{"formula": "BaSrPtSi", "sg": "R3m, rhombohedral", "xc": "r2SCAN+rVV10", "CIE 1976 lightness": 76, "CIE 1976 a* coordinate": 5, "b* (CIELAB color)": 9, "chroma (C*ab)": 10}
{"formula": "Cs4CdGe2O7", "sg": "P-1", "xc": "HSE06", "theoretical direct band gap [eV]": 3.88, "theoretical Eg (with SOC) [eV]": 3.72}
{"formula": "MgTi3O6", "sg": "R-3, rhombohedral", "xc": "r2SCAN+U", "maximum sphere-projected spin moment [Bohr magnetons]": 0.45}
{"formula": "K5CrO4F2", "sg": "Amm2", "xc": "r2SCAN+U", "mean atomic volume [Å³/atom]": 18.7}
{"formula": "Cs2ReI4Cl2", "sg": "C2/m, monoclinic", "xc": "r2SCAN+rVV10 shifted to the HSE06 gap", "index of refraction at 4° to the a-axis for a wavelength of 589 nm": 2.05, "index of refraction at 589 nm for light polarized 51° from the c-axis": 2.40, "RI at 589 nm (vibration direction 19° from b)": 2.41}
{"formula": "NiIr2Ga3", "sg": "P-3m1", "xc": "r2SCAN", "theoretical Eg (with SOC) [eV]": 0.00}
{"formula": "Tl2CaGeBr6", "sg": "R3, rhombohedral", "xc": "r2SCAN+rVV10", "splitting of the top two valence bands [eV]": 0.45}
{"formula": "BiMgAtO6", "sg": "P312, trigonal", "xc": "r2SCAN", "formation enthalpy [eV per atom]": -1.11}
{"formula": "Ni4CoPdSe8", "sg": "F-43m", "xc": "r2SCAN with spin–orbit coupling", "Ni orbital moment for magnetization along the a axis [Bohr magnetons]": 0.031, "Co orbital moment for magnetization along the a axis [Bohr magnetons]": 0.104, "Pd orbital moment for magnetization along the a axis [Bohr magnetons]": 0.024}
{"formula": "C32H26O2", "sg": "P-1, triclinic", "xc": "r2SCAN+rVV10", "avg. Bader vol. (C) [Å^3]": 10.8, "avg. Bader vol. (H) [Å^3]": 6.3, "avg. Bader vol. (O) [Å^3]": 13.9}
{"formula": "Mn2FeAs2", "sg": "Ibam, orthorhombic", "xc": "r2SCAN", "magnetization M [Bohr magnetons per atom]": 1.20}
{"formula": "Sc2PdGa8", "sg": "P4/mmm, tetragonal", "xc": "r2SCAN", "CIE 1976 lightness": 84, "CIE 1976 a* coordinate": -1, "b* (CIELAB color)": 0.00, "chroma (C*ab)": 1}
{"formula": "Rb4H2IBr", "sg": "P2/m", "xc": "r2SCAN+rVV10", "conduction-band effective mass normal to the (001) plane [m_0]": 0.38, "electron m* (∥ a) [m_0]": 0.57, "effective electron mass in the b direction [m_0]": 0.57}
{"formula": "TiTa2NbC4", "sg": "P2/m", "xc": "r2SCAN", "bulk modulus B [GPa]": 312}
{"formula": "Nb5Ni", "sg": "Cmmm", "xc": "r2SCAN", "imaginary dielectric function ε2 (interband only) at 3 eV": 16, "imaginary dielectric function ε2 (interband only) at 5 eV": 14}
{"formula": "Ti3NiAl2O", "sg": "Fd-3m", "xc": "r2SCAN", "G [GPa]": 130, "E-modulus [GPa]": 310, "transverse contraction ratio": 0.20, "calculated density [g/cm³]": 4.99, "bulk modulus (K) [GPa]": 170, "elastic anisotropy index Aᵁ": 0.00}
{"formula": "K3Sc2PaS6", "sg": "C2/m, monoclinic", "xc": "r2SCAN", "formation enthalpy [eV per atom]": -1.92}
{"formula": "Ba6Pt3Ag", "sg": "P2_1/m, monoclinic", "xc": "r2SCAN", "electron occupation of the 5p subshell per barium atom": 6.0, "barycentre of the filled part of the Ba 5p band referenced to the Fermi energy [eV]": -14.14, "electron occupation of the 5d subshell per platinum atom": 9.5, "barycentre of the filled part of the Pt 5d band referenced to the Fermi energy [eV]": -2.88, "electron occupation of the 4d subshell per silver atom": 9.9, "barycentre of the filled part of the Ag 4d band referenced to the Fermi energy [eV]": -4.84}
{"formula": "HfPdZn4", "sg": "P6/mmm, hexagonal", "xc": "r2SCAN", "principal EFG component Vzz at the Hf site [×10²¹ V/m²]": -25.4, "ηQ(Hf)": 0.00, "Hf quadrupolar coupling constant CQ (absolute value) [MHz]": 2068, "maximum hafnium nuclear quadrupole resonance (NQR) frequency [MHz]": 443, "principal EFG component Vzz at the Pd site [×10²¹ V/m²]": -2.40, "ηQ(Pd)": 0.00}
{"formula": "Y2GaSn2", "sg": "C2/m, monoclinic", "xc": "r2SCAN", "CIE 1976 lightness": 76, "CIE 1976 a* coordinate": 0.00, "b* (CIELAB color)": -1, "chroma (C*ab)": 1}
{"formula": "Sr2Hf7O16", "sg": "R-3, rhombohedral", "xc": "r2SCAN", "B/G ratio": 2.01, "longitudinal sound velocity [km s⁻¹]": 6.07, "vt [km s⁻¹]": 3.32, "Debye sound velocity vD [km s⁻¹]": 3.70, "θD [K]": 474, "amorphous limit of the lattice thermal conductivity [W/mK]": 1.3}
{"formula": "In4SnSe8", "sg": "R3m, rhombohedral", "xc": "r2SCAN+rVV10", "conduction-band density-of-states effective mass [m_0]": 0.080, "effective DOS Nc (T = 300 K) [cm^-3]": 5.7e+17, "energy separation between the two lowest conduction bands [eV]": 0.65, "effective mass of a hole (m*h) [m_0]": 1.3, "m*_DOS,h [m_0]": 7.6, "valence band effective density of states Nv at 300 K [cm^-3]": 5.3e+20}
{"formula": "MnTeSe4", "sg": "P2/m, monoclinic", "xc": "r2SCAN+rVV10", "manganese 3d density of states at the Fermi energy per eV per manganese atom": 0.21, "tellurium 5s density of states at the Fermi energy per eV per tellurium atom": 0.096, "tellurium 5p density of states at the Fermi energy per eV per tellurium atom": 0.035, "selenium 4p density of states at the Fermi energy per eV per selenium atom": 0.29}
{"formula": "La2Ta2O5Se2", "sg": "I4/mmm, tetragonal", "xc": "r2SCAN", "R(450 nm) [%]": 14, "R(550 nm) [%]": 11, "R(633 nm) [%]": 8, "R(650 nm) [%]": 7}
{"formula": "Sc3Ag2Al4", "sg": "C2/m, monoclinic", "xc": "r2SCAN", "imaginary dielectric function ε2 (interband only) at 0.5 eV": 68, "imaginary dielectric function ε2 (interband only) at 0.75 eV": 54, "imaginary dielectric function ε2 (interband only) at 1 eV": 33, "imaginary dielectric function ε2 (interband only) at 1.25 eV": 27, "imaginary dielectric function ε2 (interband only) at 1.5 eV": 19, "imaginary dielectric function ε2 (interband only) at 2 eV": 13}
{"formula": "Mg2CuGe", "sg": "P21/m", "xc": "r2SCAN", "principal EFG component Vzz at the Cu site [×10²¹ V/m²]": 2.66, "ηQ(Cu)": 0.31, "Cu quadrupolar coupling constant CQ (absolute value) [MHz]": 14.1, "maximum copper nuclear quadrupole resonance (NQR) frequency [MHz]": 7.17, "principal EFG component Vzz at the Ge site [×10²¹ V/m²]": 8.46, "ηQ(Ge)": 0.73}
{"formula": "Nb4VO12", "sg": "P1", "xc": "r2SCAN+U", "mean net atomic charge of Nb from Bader analysis [e]": 2.89, "mean net atomic charge of V from Bader analysis [e]": 2.19, "mean net atomic charge of O from Bader analysis [e]": -1.14}
{"formula": "Sr2Pt", "sg": "Fm-3m, cubic", "xc": "r2SCAN", "reflectance dip wavelength [nm]": 410, "dip reflectance [%]": 14}
{"formula": "GaMoF6", "sg": "R-3", "xc": "HSE06", "theoretical direct band gap [eV]": 4.39}
{"formula": "LaAcCrN4", "sg": "P2_1/m, monoclinic", "xc": "r2SCAN with spin–orbit coupling", "SOC-induced valence-band spin splitting [meV]": 0.00, "VB spin-splitting coefficient α [eV Å]": 0.00, "energy separation of the spin-split conduction bands [meV]": 0.00, "conduction-band spin-splitting constant α [eV Å]": 0.00}
{"formula": "ScHfNi2Sb2", "sg": "I-42d, tetragonal", "xc": "r2SCAN", "formation enthalpy [eV per atom]": -0.80}
{"formula": "Nb6Zn7", "sg": "R-3m, rhombohedral", "xc": "r2SCAN", "stiffness coefficient c11 [GPa]": 299, "stiffness coefficient c12 [GPa]": 89.4, "stiffness coefficient c13 [GPa]": 93.2, "stiffness coefficient c33 [GPa]": 311, "stiffness coefficient c44 [GPa]": 91.1, "stiffness coefficient c14 [GPa]": -2.0}